{"formula": "Co", "sg": "Fm-3m", "case": "(11 -1 1) surface, vicinal to (100), no surface reconstruction", "xc": "LDA on rescaled PBEsol geometries", "remark": "not checked against measurements", "E_vac − EF [eV]": 5.02}
{"formula": "NiSi2", "case": "(375) surface, fluorite structure, unreconstructed, terrace ending in a whole Si-Ni-Si layer, vicinal to (111), lowest-energy edge termination in PBEsol at midway chemical potentials, whose least coordinated atom is Si with 5 neighbours, with 1 more Si atom per period than the crystal and its terraces would have", "xc": "RPBE on rescaled PBEsol geometries", "remark": "not checked against measurements", "E_vac − EF [eV]": 4.62}